Simulation summary

r²SCAN predicts that Li2TaNb5O16 [P1, No. 1] has a density of 5.515 g/cm³, a mean distance to the nearest neighbour of 1.900 Å, a lattice constant a of 5.026 Å, a lattice constant b of 7.453 Å, a lattice constant c of 7.510 Å and a mean distance from Ta to its 6 nearest neighbours of 2.009 Å.